compound & system & theory & remark & lower frequency of the two P modes orthogonal to the reaction coordinate in a rigid host [cm^-1] & wavenumber ν̃ of the higher of two localised P modes across the path in a static lattice [cm^-1] \\
\hline
the transition state for diffusion of P into the Si-terminated tetragonal MoSi2(112) surface & 1.2 P atoms/nm², between its most stable site on the surface and that up to 2.15 Å deep & rev-vdW-DF2 & the saddle leads to a state with a displaced host atom & 280 & 324 \\